cyclo[C(C(C)(CH$_3$))CHCHC(CO)CHCH]_ad → cyclo[C(C(C)(CH$_2$))CHCHC(CO)CHCH]_ad + H_ad on the (10$\bar{1}$1) surface of Ru by optB88-vdW//rev-vdW-DF2 (remark: not checked against measurements) -> reaction energy (each species adsorbed separately) -0.16 eV